Simulation summary

formula  system  method  remark  quadrupole coupling C_Q of ¹⁷O [MHz]
a-InGaZnO4 (low density, 4.75 g/cc)  O atom (bonded to 1 In and 3 Zn; 3.27 Å from the defect) at interstitial H (charge +1; as a hydroxyl; nearest metals In at 2.5 Å, In at 2.6 Å, In at 2.7 Å, Zn at 2.9 Å and Ga at 3.2 Å)  LAK on r²SCAN geometries  such values missed their lab check; a learned potential made the glass  3.00